Calculated properties

With transition-state theory on PBE0-D3(BJ), we obtain for the gas-phase reaction Ir(Me-amd)3 + H2O → Ir(OH)(Me-amd)2 + HMe-amd (Me-amd: N,N'-dimethylacetamidinato) (remark: not checked against measurements; the saddle lies below the separated products; the barrier from the reactants' complex may be much higher) a log10 of the rate per molecule in s⁻¹ under 100 Pa of the co-reactant (200 °C) of -5.2, a log10 of the rate per molecule in s⁻¹ under 100 Pa of the co-reactant (300 °C) of -3.9 and a log10 of the rate per molecule in s⁻¹ under 100 Pa of the co-reactant (400 °C) of -3.1.
Calculations on the gas-phase reaction Sc(OtBu)3 + NH3 → Sc(NH2)(OtBu)2 + tBuOH with transition-state theory on PBE0-D3(BJ) (remark: not checked against measurements; the saddle lies below the separated products; the reactants first form a complex; the barrier from the reactants' complex may be much higher) yield a log10 of the rate per molecule in s⁻¹ under 100 Pa of the co-reactant (200 °C) of -0.6, a log10 of the rate per molecule in s⁻¹ under 100 Pa of the co-reactant (300 °C) of 0.9 and a log10 of the rate per molecule in s⁻¹ under 100 Pa of the co-reactant (400 °C) of 2.0.